Compound, Case, Theory, Remark, Result
interstitial H near the a-SiO2/a-InGaZnO4 interface (model 2), "site in a-SiO2 at 0.4 Å from interface no. 2, bound to 1 O in the +1 state and to 1 Zn in the -1 state", TASK, "one site in one model; one charge is only metastable; the H stays a proton, with its electrons on the stack's own atoms; its depth differs with its charge; the same calculation in HSE06 missed its lab check", transition level above valence band of amorphous InGaZnO4 (+1/0) 3.76 eV
a Ga vacancy with added 3 H near the interface of amorphous Al2O3 on amorphous InGaZnO4, 0.4 Å into the amorphous InGaZnO4 from interface 1, TASK, one site in one model; includes a wider rearrangement of the stack; the same calculation in HSE06 missed its lab check, transition level above valence band of amorphous InGaZnO4 (+4/0) 0.39 eV
O interstitial near the amorphous HfO2/amorphous InGaZnO4 interface, "0.5 Å into the amorphous HfO2 from interface 1, bonded to 1 Hf + 1 O + 1 Zn at charge 0, bonded to 1 Hf + 1 In + 1 Zn at charge -2", TASK, one site in one model; includes a wider rearrangement of the stack; not converged with the cell's size; its depth differs with its charge; the same calculation in HSE06 missed its lab check, transition level above valence band of amorphous InGaZnO4 (0/-2) 1.23 eV